With r²SCAN, we obtain for the interface between crystalline NbN and HfSiO4, with 7 O/nm² at the interface (remark: a learned potential made the glass) a vacuum work function of the electrode cleaved from the insulator of 6.161 eV.